Calculated properties

Formula; Space group; Functional; K0 [GPa]; observed
zincblende aluminum phosphide; #216; SCAN; 91; bulk modulus = 95 GPa